{"compound": "Li2ZrS3", "space_group": "C2/m", "method": "PBE", "mass per unit volume [g/cm³]": 3.07, "ΔE vs. competing phases [meV per atom]": 23, "atomisation energy per atom [eV per atom]": 4.60}
{"compound": "Li2Fe11Pd3N4", "space_group": "C2/m", "method": "r2SCAN", "mass per unit volume [g/cm³]": 7.41, "ΔE vs. competing phases [meV per atom]": 20, "atomisation energy per atom [eV per atom]": 4.50, "Fermi-level density of states [per eV per atom]": 0.32}
{"compound": "chalcopyrite CuInSe2", "space_group": "I-42d", "method": "r2SCAN+rVV10", "mass per unit volume [g/cm³]": 5.77, "ΔE vs. competing phases [meV per atom]": -32, "atomisation energy per atom [eV per atom]": 3.58, "measured": "density = 5.77 g/cm³ (chalcopyrite), cohesive energy = 3.239 eV per atom (heat of atomization)"}
{"compound": "Zn2NiO4", "space_group": "Imma", "method": "PBE", "mass per unit volume [g/cm³]": 5.70, "ΔE vs. competing phases [meV per atom]": 48, "atomisation energy per atom [eV per atom]": 3.85, "Fermi-level density of states [per eV per atom]": 0.39}
{"compound": "Be2AlF7", "space_group": "R-3", "method": "r2SCAN", "mass per unit volume [g/cm³]": 2.36, "ΔE vs. competing phases [meV per atom]": 7, "atomisation energy per atom [eV per atom]": 5.38}
{"compound": "Cs2VP2", "space_group": "Ibam", "method": "r2SCAN", "mass per unit volume [g/cm³]": 3.70, "ΔE vs. competing phases [meV per atom]": -55, "atomisation energy per atom [eV per atom]": 3.24, "Fermi-level density of states [per eV per atom]": 0.05}
{"compound": "RaPtF6", "space_group": "R-3m", "method": "r2SCAN+rVV10", "mass per unit volume [g/cm³]": 7.32, "ΔE vs. competing phases [meV per atom]": -227, "atomisation energy per atom [eV per atom]": 4.32}
{"compound": "Sc7Zr6B16", "space_group": "R-3m", "method": "r2SCAN", "mass per unit volume [g/cm³]": 4.69, "ΔE vs. competing phases [meV per atom]": 10, "atomisation energy per atom [eV per atom]": 6.41, "Fermi-level density of states [per eV per atom]": 0.31}
{"compound": "WB3P5", "space_group": "P3m1", "method": "r2SCAN", "mass per unit volume [g/cm³]": 5.18, "ΔE vs. competing phases [meV per atom]": 32, "atomisation energy per atom [eV per atom]": 5.26}
{"compound": "RhTeCl", "space_group": "Pmmn", "method": "r2SCAN+rVV10", "mass per unit volume [g/cm³]": 6.33, "ΔE vs. competing phases [meV per atom]": 56, "atomisation energy per atom [eV per atom]": 3.86, "Fermi-level density of states [per eV per atom]": 0.20}
{"compound": "C6P2O5", "space_group": "P321", "method": "r2SCAN+rVV10", "mass per unit volume [g/cm³]": 2.17, "ΔE vs. competing phases [meV per atom]": 101, "atomisation energy per atom [eV per atom]": 6.26, "Fermi-level density of states [per eV per atom]": 0.00}
{"compound": "CoNi2Be5", "space_group": "P4/mmm", "method": "r2SCAN", "mass per unit volume [g/cm³]": 5.45, "ΔE vs. competing phases [meV per atom]": 22, "atomisation energy per atom [eV per atom]": 4.45, "Fermi-level density of states [per eV per atom]": 0.28}
{"compound": "Fe7Rh9", "space_group": "Pm-3m", "method": "r2SCAN", "mass per unit volume [g/cm³]": 10.09, "ΔE vs. competing phases [meV per atom]": 39, "atomisation energy per atom [eV per atom]": 5.27, "Fermi-level density of states [per eV per atom]": 0.53}
{"compound": "FeGa3S6", "space_group": "P1", "method": "r2SCAN", "mass per unit volume [g/cm³]": 3.45, "ΔE vs. competing phases [meV per atom]": 45, "atomisation energy per atom [eV per atom]": 3.79}
{"compound": "Hg2B2O5", "space_group": "C2/c", "method": "r2SCAN+rVV10", "mass per unit volume [g/cm³]": 7.05, "atomisation energy per atom [eV per atom]": 4.73}
{"compound": "LaPtSb", "space_group": "F-43m", "method": "r2SCAN+rVV10", "mass per unit volume [g/cm³]": 9.59, "atomisation energy per atom [eV per atom]": 5.65}